the Ca3SrZn (010) surface in Cm, monoclinic (4.1 Å thick film) was studied in HSE12s, where its electron work function equals 2.6 eV.
the Ca2Ga2Mg2Sr (11-20) surface in R-3m, rhombohedral (9.7 Å thick film) was studied in r2SCAN+SOC (remark: doubtful: it includes the strain energy of another functional's geometry), where its E_surf equals 0.8 J/m^2.
Within vdW-DF-cx, corundum-type O3V2 in R-3c, rhombohedral is found to have a net magnetization of 0.5 Bohr magnetons per atom.
A neutral potassium monovacancy (V_K) in ordered Cs2.5K0.5Bi in P-6m2, hexagonal (32-site supercell) was studied in DFT-r2SCAN, where its mean outward NN displacement Δr around the defect equals 0.163 Å and its largest atomic shift in the host crystal equals 0.385 Å.
Within PET-MAD-S 1.6 (machine-learned potential), As4BeGe2Zn in I-42m, tetragonal is found to have a heat of formation of -0.2 eV atom⁻¹.
Aluminum at the zinc position (Al_Zn) in La2O6VZn in R-3, rhombohedral (1 out of 4) was studied in DFT-r2SCAN, where its length of lattice vector a equals 5.564 Å, its c-axis lattice parameter equals 13.32 Å, its doped-site bond distance d_avg, averaged over the 6 nearest neighbours equals 1.920 Å and its ΔV_atom/V_atom equals -1.099 %.
Li4Ge2S3O3 in P1 was studied in DFT-PBEsol, where its formation energy referenced to the Imm2 phases of Li2GeO3 and Li2GeS3 equals 126.2 meV atom⁻¹.
the Mg4Sr (100) surface in I4/m, tetragonal (10.8 Å thick film) was studied in DFT-HSE06 (remark: doubtful: the cells may differ in a second way, such as a distortion that only some of them made, so their differences needn't come from the stated change), where its density of states within about 0.2 eV of the Fermi energy equals 0.523 states/eV per atom.
the Ge3MoSiW (010) surface in Cm, monoclinic (8.2 Å thick film) was studied in DFT-r2SCAN, where its density of states within about 0.2 eV of the Fermi energy equals 0.577 states/eV per atom.
ordered MgAs0.5P3.5 in P1, triclinic was studied in r2SCAN+rVV10 (remark: doubtful: it includes the strain energy of another functional's geometry), where its heat of formation equals -0.4 eV atom⁻¹.
Within DFT (LDA), the In2Sc3Se6 (010) surface in C2/m, monoclinic (11.5 Å thick film) is found to have an electron work function of 5.1 eV.
the β-O2Sb (001) surface (6.5 Å thick film) was studied in DFT-r2SCAN (remark: doubtful: it includes the strain energy of another functional's geometry), where its E_surf equals 1.4 J/m^2.